When RuTiSrBaO6 [P4mm] is calculated with CHGNet 0.3.0 (machine-learned potential), the volume is 12.9 Å³ per atom. When Co3Ni2Cu3Al8 [Pmm2] (at 10 GPa) is calculated with SevenNet-0 (machine-learned potential), the volume is 11.7 Å³ per atom. When TaW2Mo [P2/m] (+0.75% biaxial strain in the (001) plane) is calculated with MACE-MPA-0 (machine-learned potential), the volume is 16.6 Å³ per atom. When Zr2HfSiN2 [Amm2] is calculated with PBEsol, the volume is 16.6 Å³ per atom. When Al5YN6 [P3m1] is calculated with PBE, the volume is 11.8 Å³ per atom. We ran LDA on Fe3LaBa2O9 [P-3m1] (P = 5 GPa) and found that its volume is 11.0 Å³ per atom. When Au2Ga2SSe3 [P3m1] is calculated with PBE+D3(BJ), the volume is 24.2 Å³ per atom. We ran PBE on CsCl-type lithium auride and found that its volume is 15.4 Å³ per atom.